Calculated properties

We ran r²SCAN on a Ti4ON4(001) slab (I4/m, no. 87) and found that its WF is 3.5 eV.